Computed values

DFT (r2SCAN) gives Zr$_4$Mo$_3$Tc$_5$ (P$\bar{6}$m2, No. 187) a heat of formation of -0.3 eV/atom. DFT (r2SCAN) predicts that HgZn3S4 (Pmn21) has a heat of formation of -0.8 eV/atom.